First-principles data

Y₂O₂Te (I4/mmm)
functional: DFT-PBEsol
calculated band gap Eg: 1.02 eV

Ca₂CoPt₃ (R3̄m)
functional: DFT (r2SCAN)
remark: not the ground state; without LO-TO splitting
maximum zone-center phonon frequency (no LO-TO splitting): 248 1/cm

BaTiMnAs2O (Pmmm)
functional: WC
calculated band gap Eg: 0.00 eV

CdGe₂Br₆ (C2/m)
functional: r2SCAN+rVV10
average distance from the Br site to its 3 nearest neighbors: 2.803 Å

PbSe₂ (Pa3̄), at the lattice parameters of PbS₂
functional: optB88-vdW
remark: doubtful
N(E) within ~0.4 eV of EF: 0.441 states/eV per atom

KNbO₃ (P4mm)
functional: PET-MAD-S 1.6 (machine-learned potential)
lowest ω_opt(Γ) (< 0 if imaginary): -115.7 1/cm

MgTi3N (Pm-3m)
functional: DFT (r2SCAN)
density ρ: 4.127 g cm⁻³
mean nearest-neighbour (NN) spacing: 2.265 Å
unit-cell parameter a: 4.183 Å
average distance from the Ti site to its 2 nearest neighbors: 2.092 Å

GaAl₂As₃ (C222₁)
functional: GFN1-xTB (tight binding)
lowest ω_opt(Γ) (< 0 if imaginary): 54.39 1/cm

HfTa (Fd3̄m)
functional: DFT-PBEsol
volume per atom: 19.2 A^3/atom

BaAuO₄ (P1̄), at the lattice parameters of BaCuO₄
functional: hybrid DFT (HSE06)
lowest ω_opt(Γ) (< 0 if imaginary): 72.59 1/cm

LaAgSb (I4₁md)
functional: DFT-PBEsol
remark: without LO-TO splitting
maximum zone-center phonon frequency (no LO-TO splitting): 206 1/cm

Pt₂Al₃ (P3̄m1)
functional: DFT (LDA)
volume per atom: 15.6 A^3/atom

Cu₂S₃ (Fdd2), at the lattice parameters of Ag₂S₃
functional: DFT (r2SCAN)
mean nearest-neighbour (NN) spacing: 2.161 Å
average distance from the Cu site to its 3 nearest neighbors: 2.320 Å

AgPN₂ (I4̄2d)
functional: DFT (LDA)
calculated min. direct gap: 2.792 eV

BaPdAgGa (R3m)
functional: TPSS
N(E) within ~0.2 eV of EF: 0.589 states/eV per atom
average electron speed at the Fermi level: 5.204 10⁵ m/s

Pd₃PtTe₄ (C2/m)
functional: DFT (r2SCAN)
volume per atom: 21.8 A^3/atom

La₂AgCuSi₂ (P6̄m2)
functional: MACE-MPA-0 (machine-learned potential)
volume per atom: 22.8 A^3/atom

Ru₃Al (Fm3̄m)
functional: PBEsol+SOC
calculated band gap Eg: 0.00 eV

HfTe (P-6m2)
functional: DFT (r2SCAN)
calculated band gap Eg: 0.00 eV

In₂Ti₂O₇ (C2/m), ε_biax = -1% in the (001) plane
functional: hybrid DFT (HSE06)
calculated min. direct gap: 4.945 eV
energy difference ΔE with respect to the unstrained lattice: 1.949 meV per atom
mean in-plane stress σ∥ (positive = tensile): -2.292 GPa

Mg2Y2ZnAu3 (I4mm)
functional: hybrid DFT (HSE06)
enthalpy of formation: -0.62 eV per atom

NiZrO₃ (R3̄), ε_biax = +1% in the (101̄0) plane
functional: DFT-PBEsol
volume per atom: 11.2 A^3/atom

PbZn₃Te₄ (R3m), at the lattice parameters of HgZn₃Te₄
functional: hybrid DFT (HSE06)
calculated min. direct gap: 1.536 eV

BeZn₃Te₄ (P4̄m2)
functional: PET-OMAD-S (machine-learned potential)
volume per atom: 26.5 A^3/atom

MoAu (Pmmn)
functional: DFT (r2SCAN)
volume per atom: 16.6 A^3/atom

MgZnS2 (P3m1), at 8 GPa
functional: DFT-PBEsol
lowest ω_opt(Γ) (< 0 if imaginary): 55.24 1/cm
lattice thermal conductivity at 300 K, averaged over x, y and z: 9.366 W/m·K
phonon thermal conductivity perpendicular to the c-axis at 300 K: 10.27 W/m·K
phonon thermal conductivity along the c-axis at 300 K: 7.563 W/m·K
orientation-averaged phonon thermal conductivity at 300 K for isotopically pure material: 9.698 W/m·K

Co₂Zn₂Ge (P3̄m1)
functional: hybrid DFT (HSE06)
volume per atom: 13.3 A^3/atom

CaPb2SnTe4 (P4/mmm), on the lattice of SrPb2SnTe4
functional: DD-RSH-CAM
calculated band gap Eg: 0.89 eV

Pd2Ag3 (R-3m)
functional: AM05
remark: doubtful: it includes the strain energy of another functional's geometry
enthalpy of formation: -0.04 eV per atom

LT-ZrMo₂O₈, ε = +2% along [001], all other strain components zero
functional: DD-RSH-CAM
calculated band gap Eg: 6.51 eV

LiRuBi2O6 (R3)
functional: r2SCAN+SOC
remark: not the ground state
net magnetic moment μ: 0.30 μ_B/atom

Ba2Ca3Bi2O2 (P-4m2)
functional: MACE-MPA-0 (machine-learned potential)
enthalpy of formation: -1.72 eV per atom